Simulation summary

[HSE06] CrGa3Ti4 [I4/mmm], (100) surface, 10.7 Å film: calculated E_gap = 0.0 eV
[HISS] Te3Ti2 [R-3], neutral Vac_{Ti} center (8-fold site), 30-atom cell: electronic density of states near the Fermi level (within about 0.4 eV) = 0.438 states/eV per atom
[optB88-vdW] CuInNi2 [I4/mmm], (100) surface, 7.7 Å film: surface energy per unit area = 1.7 J/m2
[MS0] Ir3Pt [I4/mmm]: electronic density of states near the Fermi level (within about 0.2 eV) = 1.030 states/eV per atom, mean magnitude of the group velocity on the Fermi surface = 4.904 10⁵ m/s
[r²SCAN] Ag2InZn [I4/mmm], (100) surface, 6.2 Å film: E_vac − E_F = 4.2 eV
[r2SCAN+D3(BJ)] Hf4S3Se7Sn [P3m1], Nb_{Hf} center (site 2 of 4), 1 in 12: net μ_spin per cell = 1 μB, highest spin magnetic moment among all atomic sites = 0.636 μB
[r2SCAN+rVV10] Hf4N3Zn [P6_3/mmc]: electronic density of states near the Fermi level (within about 0.4 eV) = 0.316 states/eV per atom
[AM05] SiTi2 [P31m]: electronic density of states near the Fermi level (within about 0.4 eV) = 0.738 states/eV per atom
[HSE06] AuCoIr2La6 [R3]: electronic density of states near the Fermi level (within about 0.4 eV) = 0.637 states/eV per atom
[HSE06] PdSbTi6 [Pm-3], Mg_{Ti} center, 8.33% Mg: electronic density of states near the Fermi level (within about 0.4 eV) = 0.706 states/eV per atom
[r²SCAN] NbSi2TaY2 [P-4m2], neutral Vac_{Y} center, 24-atom cell: electronic density of states near the Fermi level (within about 0.4 eV) = 0.590 states/eV per atom
[r2SCAN+D3(BJ)] AcFBrI [R3m], sheet, 2 layers (remark: doubtful): valence band maximum below the vacuum level = 6.9 eV
[PBEsol] CCo2MnSn [P4/mmm]: electronic density of states near the Fermi level (within about 0.4 eV) = 0.816 states/eV per atom, spin polarisation in the vicinity of the Fermi level = -13.38 %, highest spin magnetic moment among all atomic sites = 0.602 μB
[PBEsol] Al5Cr [C2/c], Ga_{Al} center (next to 9 Al and 3 Cr), 1 in 30: substitution energy = 0.2 eV
[AM05] Cu4RhTi [F-43m], Sc_{Ti} center, 1 in 4: electronic density of states near the Fermi level (within about 0.4 eV) = 0.656 states/eV per atom
[r²SCAN] GeIrTi [P-62c], Sb_{Ge} center, 1 in 12: electronic density of states near the Fermi level (within about 0.4 eV) = 0.364 states/eV per atom
[HSE06] H6Li4Ru [R-3c], neutral Vac_{Li} center (6-fold site), 44-atom cell: calculated largest eigenvalue gap in the neighborhood of the Fermi level = 2.015 eV, calculated E_LUMO − E_HOMO = 0.646 eV, net μ_spin per cell = 1 μB, highest spin magnetic moment among all atomic sites = 0.287 μB
[OFR2] CuPt3 [Cmmm], neutral Vac_{Cu} center, 32-atom cell, Pt-rich (remark: doubtful: it includes the strain energy of another functional's geometry): defect formation energy = 0.7 eV
[r²SCAN] MgCd3Se2Te2 [Cmm2]: lattice parameter along the a axis = 8.934 Å, b = 8.939 Å, c-axis length = 6.291 Å
[PBEsol] rhombohedral LaGaO3 [R-3c], W substituting for Ga, 1 in 8: net μ_spin per cell = 3 μB, highest spin magnetic moment among all atomic sites = 1.319 μB
[rVV10] MnNiSTe [R3m], two-dimensional crystal, 1 layer (remark: doubtful): E_vac − E_F = 4.8 eV
[PBEsol+D3(BJ)] B2NP [P-4m2]: calculated E_g (direct) = 1.208 eV
[PBEsol] CuNa5O2Te [P4/mmm], As_{Te} center, 1 in 4 (remark: doubtful: two programs disagree under PBEsol): net μ_spin per cell = 0.334 μB
[MACE-MPA-0 (machine-learned potential)] Mn3Ni12Ta [P4/mmm]: heat of formation = -0.2 eV per atom